crystal & theory & remark & n-type barrier height [eV] & p-type barrier height [eV] \\
\hline
cubic Ag (111) contact to cubic CdF2 (111), coincidence cell 2 & r²SCAN+rVV10 with HSE06 band edges & this method failed a lab check: a barrier's change between two metals on one substrate & 0.443 & 4.78 \\